crystal  space group  theory  result
Zr2ZnN  Cmcm  DFT-r2SCAN  N quadrupolar coupling constant CQ (absolute value) 0.784 MHz; maximum nitrogen nuclear quadrupole resonance (NQR) frequency 0.610 MHz
Cs₂NaTl₃I₆  C2/m  r2SCAN+rVV10  Na quadrupolar coupling constant CQ (absolute value) 0.672 MHz; maximum sodium nuclear quadrupole resonance (NQR) frequency 0.367 MHz